At the r²SCAN level, Co2TiAl4 (Cm) shows a heat of formation of -0.32 eV/atom.
According to PBE+U, Cu2CrGeO5 (P4/nmm) has a heat of formation of -1.51 eV/atom.
At the PET-OMat-S (machine-learned potential) level, RuCuAl (F-43m) shows a heat of formation of 0.29 eV/atom.
According to r²SCAN, RuCo3GeSi3 (R3) has a heat of formation of -0.40 eV/atom.
According to RPBE, Au3NbSe3S (R3m) (remark: doubtful: it includes the strain energy of another functional's geometry) has a heat of formation of -0.36 eV/atom.
At the PBE level, InAlCO (P6_3mc) shows a heat of formation of -0.61 eV/atom.
According to PBE+U, RbFeW2O8 (P-3m1) has a heat of formation of -2.09 eV/atom.
At the AM05 level, ordered Ta0.5Nb0.5O2 (Cmmm) shows a heat of formation of -2.60 eV/atom.
At the r²SCAN level, Ni3CuBi2 (P-6m2) shows a heat of formation of 0.38 eV/atom.
At the PBEsol level, Ti4Al3Ru (Im-3m) shows a heat of formation of -0.36 eV/atom.
According to PBE+D3, Ga5AsSb4 (P4/mmm) (remark: doubtful: it includes the strain energy of another functional's geometry) has a heat of formation of 0.13 eV/atom.
At the r2SCAN+rVV10 level, CuPbO2 (P4mm) (remark: doubtful: it includes the strain energy of another functional's geometry) shows a heat of formation of -0.98 eV/atom.
At the PBEsol level, LaMn2Ge2 (I4/mmm) (spin-polarized, FM) shows a heat of formation of -0.47 eV/atom.
According to PBEsol, Pb2SnTiO6 (R3m) has a heat of formation of -1.91 eV/atom.
According to PBEsol, GeZnO2 (P4/nmm) has a heat of formation of -1.10 eV/atom.
According to LDA, CoIr3Ni2Si3 (P3m1) (remark: doubtful: it includes the strain energy of another functional's geometry) has a heat of formation of -0.21 eV/atom.
At the PET-OMAD-S (machine-learned potential) level, Tl2Al5 (C2/m) shows a heat of formation of 0.15 eV/atom.
According to PW91, In2Ga2AsSb3 (Cm) (remark: doubtful: it includes the strain energy of another functional's geometry) has a heat of formation of -0.16 eV/atom.
According to r²SCAN, orthorhombic Ba2In2O5 has a heat of formation of -2.35 eV/atom.
According to PBEsol+SOC, Ge2BiSbTe5 (P1) (ordered, space group P1, 33% unlike pairs) (remark: doubtful: it includes the strain energy of another functional's geometry) has a heat of formation of -0.08 eV/atom.
According to r²SCAN, Zn6Te5S (P31m) has a heat of formation of -0.61 eV/atom.
At the MACE-MPA-0 (machine-learned potential) level, LaRu3Si2 (P6/mmm) shows a heat of formation of -0.66 eV/atom.
According to LDA, beta-LiAg (Pm-3m) has a heat of formation of -0.21 eV/atom.
According to WC, ordered Hf0.5Zr0.5O2 (Cmmm) (remark: doubtful: it includes the strain energy of another functional's geometry) has a heat of formation of -3.60 eV/atom.
According to PBE+D3(BJ), SnSiS2Se2 (P2/m) has a heat of formation of -0.44 eV/atom.
According to r²SCAN, InGaAlN3 (P6_3mc) has a heat of formation of -0.69 eV/atom.
At the SevenNet-0 (machine-learned potential) level, ScAlO3 (C2/m) shows a heat of formation of -3.22 eV/atom.
According to SCAN, HfZrTiN3 (P3m1) (remark: doubtful: it includes the strain energy of another functional's geometry) has a heat of formation of -1.96 eV/atom.
According to PBE, BAlAsSb (P3m1) has a heat of formation of 0.04 eV/atom.
According to TPSS, TlAlPAs (Pmn21) (remark: doubtful: it includes the strain energy of another functional's geometry) has a heat of formation of -0.13 eV/atom.
At the MS2 level, Mg2ZnSe2S (Cmc2_1) (remark: doubtful: it includes the strain energy of another functional's geometry) shows a heat of formation of -1.17 eV/atom.
At the SevenNet-l3i5 (machine-learned potential) level, a 2D slab of SnPbSe2 shows a heat of formation of -0.44 eV/atom.